DFT results

crystal & space group & measured & theory & average linear thermal expansion coefficient at room temperature (HSE06, full QHA) [ppm/°C] \\
\hline
ZnAl2GeN4 & I-42m & - & fully quasi-harmonic phonons in HSE06 (with r2SCAN's k-mesh correction) & 3.5 \\
orthorhombic perovskite GaLaO₃ & - & linear thermal expansion coefficient 10.55 10⁻⁶/K (orthorhombic, 298 K) & fully quasi-harmonic phonons in HSE06 (with r2SCAN's k-mesh correction) & 7.7 \\
monoclinic wolframite NbScO₄ & - & - & fully quasi-harmonic phonons in HSE06 (with r2SCAN's k-mesh correction) & 4.6 \\